Simulation summary

- Lu3NiGa2Ge3 (P-62m): PET-OMat-S (machine-learned potential) E_f -0.6 eV per atom